Computed values

TiNbRu2 [Fm-3m]
functional: GGA-PBE
mean carrier speed at the Fermi energy: 3.278 10⁵ m/s

tetragonal ZnAg [P4/mmm], started as Cmmm
functional: GGA-PBE
remark: doubtful
mean carrier speed at the Fermi energy: 14.10 10⁵ m/s

NiAgPt2 [R-3m], on the lattice of NiAgCu2
functional: WC
mean carrier speed at the Fermi energy: 3.675 10⁵ m/s
spin polarization near the Fermi level: -53.83 %
max. atomic spin moment m_s: 0.680 μ_B

PdCoOS [R3m], +2% biaxial strain in the (11-20) plane
functional: LAK
mean carrier speed at the Fermi energy: 4.624 10⁵ m/s
E_strain: 10.63 meV atom⁻¹
mean in-plane stress σ_∥ (positive = tensile): 5.959 GPa

Au3Cd [Pm-3m], at 6 GPa
functional: AM05
remark: doubtful
mean carrier speed at the Fermi energy: 11.01 10⁵ m/s

trigonal SnCuAg2 [P3m1], at 7.5 GPa
functional: GGA-PBEsol
remark: doubtful
mean carrier speed at the Fermi energy: 9.423 10⁵ m/s

cubic InLi [Pm-3m]
functional: PBE+D3(BJ)
mean carrier speed at the Fermi energy: 12.23 10⁵ m/s

hexagonal ZrN [P6_3/mmc], +1.5% shear strain between [11-20] and [0001]
functional: GGA-PBE
remark: doubtful
mean carrier speed at the Fermi energy: 4.619 10⁵ m/s

rock-salt AgF
functional: DFT-LDA
mean carrier speed at the Fermi energy: 2.236 10⁵ m/s

tetragonal AlCd3 [P4/mmm]
functional: PBE+SOC
remark: doubtful
mean carrier speed at the Fermi energy: 12.40 10⁵ m/s

orthorhombic ordered HfSi0.5Ge0.5 [Pmmm], on the lattice of Ti2SiGe
functional: GGA-PBE
remark: doubtful
mean carrier speed at the Fermi energy: 5.671 10⁵ m/s

Al [Fm-3m]
functional: GGA-PBEsol
remark: doubtful
mean carrier speed at the Fermi energy: 14.16 10⁵ m/s

RhCo [P-6m2]
functional: GGA-PBEsol
mean carrier speed at the Fermi energy: 3.363 10⁵ m/s
max. atomic spin moment m_s: 1.835 μ_B

trigonal VSe2 [P-3m1]
functional: DFT-LDA
remark: not the ground state; doubtful
mean carrier speed at the Fermi energy: 3.116 10⁵ m/s

rhombohedral GeVCSn [R3m], at 2 GPa
functional: rev-vdW-DF2
mean carrier speed at the Fermi energy: 5.086 10⁵ m/s

L12-ordered AgAu3
functional: GGA-PBEsol
remark: doubtful
mean carrier speed at the Fermi energy: 10.08 10⁵ m/s

hexagonal Mn2OTe [P-6m2]
functional: GGA-PBE
mean carrier speed at the Fermi energy: 2.458 10⁵ m/s
max. atomic spin moment m_s: 3.924 μ_B

orthorhombic CaSe3 [Pmm2]
functional: PBE+D3(BJ)
mean carrier speed at the Fermi energy: 13.02 10⁵ m/s

WP [P63mc]
functional: GGA-PBE
remark: doubtful
mean carrier speed at the Fermi energy: 4.379 10⁵ m/s

4H-Au
functional: LDA (VWN)
remark: doubtful
mean carrier speed at the Fermi energy: 12.91 10⁵ m/s

rhombohedral NiCo2Ir [R-3m]
functional: GGA-PBE
remark: not the ground state
mean carrier speed at the Fermi energy: 2.699 10⁵ m/s
spin polarization near the Fermi level: -44.90 %
max. atomic spin moment m_s: 1.769 μ_B
Drude ħω_p (rms average over x, y and z): 6.066 eV
in-plane Drude plasma frequency: 6.499 eV
ω_p ∥ c: 5.091 eV

Zr2SiGe [Pmmm], on the lattice of Ti2SiGe
functional: GGA-PBEsol
mean carrier speed at the Fermi energy: 6.595 10⁵ m/s

orthorhombic InSb [Pmmn], -3% uniaxial strain along [010]
functional: GGA-PBEsol
remark: doubtful
mean carrier speed at the Fermi energy: 10.74 10⁵ m/s

L12 Ni3Cu, at 6 GPa
functional: r²SCAN
mean carrier speed at the Fermi energy: 3.591 10⁵ m/s
max. atomic spin moment m_s: 0.601 μ_B